Q: What does HSE06 give for CdCa₂O₃ (Immm, No. 71)?
A: The computed band gap is 3.63 eV.

Q: What does HSE06 give for WVAgO₆ (P-1, No. 2)?
A: The computed band gap is 2.64 eV.

Q: What does HSE06 give for Ni₃Ba₄O₁₀ (Cmce, No. 64)?
A: The computed band gap is 1.94 eV.

Q: What does HSE06 give for Cs₃KSO₄Te (P2₁/m, No. 11)?
A: The computed band gap is 3.35 eV.

Q: What does r2SCANh give for V5O9 (P-1)?
A: The computed band gap is 1.22 eV.
Measurements on it find a band gap of 0.2 eV.

Task: estimate the HSEsol result for CaBaCsH₃S (P4/nmm, No. 129).
Answer: computed band gap 3.62 eV

Task: estimate the HSE06 result for ZnMg₂O₃ (Immm, No. 71).
Answer: computed band gap 4.83 eV

Task: estimate the PBE0 result for GdY₂Sc₂ZrO₁₂ (Cm, No. 8).
Answer: computed band gap 3.85 eV

Task: estimate the r2SCAN result for GaNaS₂ (P3m1, No. 156).
Answer: computed band gap 0.34 eV

Task: estimate the r2SCAN result for CuAl2VN4 (I-42m).
Answer: computed band gap 1.05 eV

Task: estimate the HSEsol result for V₇TiMnAg₇O₈F₃₂ (P1, No. 1).
Answer: computed band gap 2.89 eV

Task: estimate the HSE06 result for Al18AsN17 (I-42d).
Answer: computed band gap 3.21 eV

Task: estimate the HSE06 result for Hf₂Sc₂Ba₄O₁₁ (P4/mmm, No. 123).
Answer: computed band gap 3.20 eV

Task: estimate the r2SCAN result for Ga₃NiCo (P3m1, No. 156).
Answer: computed band gap 0.00 eV

Q: What does r2SCAN give for ZrThO₄ (P2₁, No. 4)?
A: The computed band gap is 4.62 eV.

Q: What does HSE06 give for Bi₃Ba₇KSe₃ (R3, No. 146)?
A: The computed band gap is 1.49 eV.

Task: estimate the r2SCAN result for Fe5Te4 (P4mm).
Answer: computed band gap 0.00 eV

Q: What does r2SCAN give for Hf₂Cs₂O₅ (C2/m, No. 12)?
A: The computed band gap is 4.57 eV.

Task: estimate the B3LYP result for Sn₁₅HgCa₁₆O₄₈ (R3, No. 146).
Answer: computed band gap 2.32 eV

Task: estimate the r2SCAN result for GaCu₂₂Ca₆ (Fm-3m, No. 225).
Answer: computed band gap 0.00 eV

Task: estimate the DD-RSH-CAM with spin-orbit coupling result for SiTeS (P2₁/c, No. 14).
Answer: computed band gap 3.07 eV

Task: estimate the r2SCAN result for Au₄Ti₅ (C2/m, No. 12).
Answer: computed band gap 0.00 eV

Q: What does r2SCAN+rVV10 give for Be₂Hg₁₆CuGdSe₂₀ (P-4, No. 81)?
A: The computed band gap is 0.00 eV.

Task: estimate the HSEsol result for Bi₄Cu₃La₃ (I-43d, No. 220).
Answer: computed band gap 0.51 eV